Simulation summary

TiTaRe2Mo4 (space group R-3m) by WC (remark: doubtful: it includes the strain energy of another functional's geometry) → energy of formation -0.19 eV per atom
Li2CdSnSe2Te2 (space group C2) by DD-RSH-CAM → calculated smallest direct gap 2.138 eV
CdZnSnSe4 (space group I-4), biaxial ε∥ = -1%, (001) plane by PET-MAD-S 1.6 (machine-learned potential) → energy relative to the unstrained cell 0.796 meV/atom, mean in-plane stress, positive in tension -0.472 GPa
Ir3Si (space group P4/mmm) by DFT (PBEsol) → bulk modulus 331 GPa
Ni3Ag2Bi (space group P-6m2), keeping the Ni3In2Bi lattice by HSE06 hybrid DFT → density of states within about 0.2 eV of the Fermi level 0.497 states/eV per atom
CuPtAg4 (space group C2/m) by MS-B86bl → density of states within about 0.2 eV of the Fermi level 0.316 states/eV per atom
FrLi3S2 (space group P-3m1) by HSE06+BSE → binding energy of the lowest direct exciton 0.885 eV, energy of the lowest bright exciton 2.973 eV, refractive index at 589 nm with excitons 2.062
InGa5Sb6 (space group P3m1), -2% biaxial strain in the (10-10) plane by PET-OMat-S (machine-learned potential) → energy relative to the unstrained cell 6.886 meV/atom, mean in-plane stress, positive in tension -1.815 GPa
ScAl4Sb2P3 (space group P1) by DFT (PBEsol) → static permittivity 13.8
HfVW2 (space group F-43m) by DFT (PBEsol) → volume 16.0 Å³ per atom
Cs2TeS2 (space group Cmc21) by PET-OMat-S (machine-learned potential) → bulk modulus 12 GPa
AsTaO4 (space group I41/a) by DFT (PBEsol) → calculated smallest direct gap 2.452 eV
InGeAsS (space group P3m1) by mBEEF → hole mass (harmonic mean over directions) 0.352 m_e
Sc2HfIr2 (space group P-3m1), +2.25% [11-20] uniaxial strain, lateral dimensions fixed by DFT (PBEsol) → calculated band gap 0.00 eV
rock-salt InSe (space group Fm-3m), uniaxially strained by +2% along [001] by rev-vdW-DF2 → lowest optical phonon at the zone centre (negative if imaginary) 67.58 cm⁻¹
Sn2Si7C (space group R3m), biaxial ε∥ = +1.5%, (0001) plane by GFN1-xTB (tight binding) → energy relative to the unstrained cell 4.614 meV/atom, mean in-plane stress, positive in tension 2.355 GPa